HfSiC2 (space group P6_3mc); hybrid DFT (HSE06); calculated bandgap: 1.82 eV
K2CaCdBi2 (space group P-4m2); DFT (r2SCAN); cell volume per atom: 36.5 Å³/atom